| crystal | space group | system | method | volume [Å³/atom] |
|---|---|---|---|---|
| CuIn2 | Amm2 | at 1 GPa | DFT-PBEsol | 21.1 |
| SnGe | F-43m | - | MACE-MPA-0 (machine-learned potential) | 28.5 |
| Ni7Au | P4/mmm | -1.5% biaxial strain in the (001) plane | EAM (force field) | 11.5 |
| AuSnTeSe | R3m | - | DFT-PBE | 25.5 |
| Ca3NiTiO6 | R-3c | - | PBE+U | 12.2 |
| Zn3S2Te | P3m1 | -2% biaxial strain in the (0001) plane | Stillinger-Weber (force field) | 22.5 |
| LiAg3I4 | C2/m | - | GFN1-xTB (tight binding) | 28.1 |
| Ag3Br2I | I4/mmm | - | DFT-PBEsol | 24.2 |